Task: estimate the r2SCAN+rVV10 result for Y₃SbTe₂ (105) in Immm, No. 71.
Answer: work function 3.04 eV

Q: What does HSE06+D3 give for HfTi3O8 in P-4m2?
A: The formation energy is -3.28 eV per atom.

Q: What does DFT (PBEsol) give for Y₃C₂ in P3̄m1, No. 164?
A: The resistivity at 300 K of a square wire 8 nm wide is 56.1 μΩ cm.

Q: What does r2SCAN+U give for the (011) surface of monoclinic FeNbO4 in P2/c?
A: The surface energy is 1.08 J/m².

Q: What does G0W0 with spin-orbit coupling give for Ba₂Ge in Pnma, No. 62?
A: The calculated band gap is 0.33 eV.

Q: What does r2SCAN+rVV10 give for ScInSe₂ in R3̄m, No. 166?
A: The hole mass in the heaviest direction is 0.42 mₑ, the holes' distance to the next band at their edge is 1.61 eV, the holes' least distance to the next band, among the states near their edge is 1.51 eV and the distance from the holes' edge to the other spin's is 0.00 eV.

Task: estimate the Boltzmann equation in r2SCAN+rVV10 result for Ga₃Te₂Se in Cmcm, No. 63 (temperature: 300).
Answer: mean lattice thermal conductivity at 300 K by the Boltzmann equation in r2SCAN 10.21 W/(m K), lattice thermal conductivity in its worst direction at 300 K by the Boltzmann equation in r2SCAN 1.39 W/(m K), ratio of the best direction's lattice thermal conductivity to the worst's at 300 K by the Boltzmann equation in r2SCAN 10.84, mean width of the phonons, as a share of their frequency, at 300 K by the Boltzmann equation in r2SCAN 0.67 % and share of the lattice thermal conductivity that is tunnelling between modes at 300 K by the Boltzmann equation in r2SCAN 0.93 %

Q: What does PBE0 give for Sr8Zr3TiGe4O24 in Pm-3m?
A: The electronic permittivity is 4.00, the lowest optical vibration at Γ is -81 cm⁻¹ and the highest vibration at Γ, with the longitudinal shift is 866 cm⁻¹.

Q: What does r2SCAN meta-GGA give for D019 Co₃Pt?
A: The volume is 12.0 Å³ per atom.

Q: What does Boltzmann equation in PET-MAD, on a structure that the potential relaxed and DFT didn't give for MgCN2 in R-3m (temperature: 300)?
A: The mean lattice thermal conductivity at 300 K by the Boltzmann equation in a learned potential is 23.01 W/(m K), the lattice thermal conductivity in its best direction at 300 K by the Boltzmann equation in a learned potential is 26.53 W/(m K), the lattice thermal conductivity in its worst direction at 300 K by the Boltzmann equation in a learned potential is 21.26 W/(m K), the ratio of the best direction's lattice thermal conductivity to the worst's at 300 K by the Boltzmann equation in a learned potential is 1.25, the mean lattice thermal conductivity with one isotope of each element at 300 K by the Boltzmann equation in a learned potential is 23.84 W/(m K) and the mean width of the phonons, as a share of their frequency, at 300 K by the Boltzmann equation in a learned potential is 1.25 %.

Q: What does r2SCAN, from the optical spectrum give for K12WO6 in R-3?
A: The plasma energy of the free electrons is 2.00 eV.

Task: estimate the r2SCAN+rVV10 result for Rb2HgGe in Cmcm.
Answer: density 5.12 g/cm³, energy above competing phases 18 meV/atom and cohesive energy 1.84 eV/atom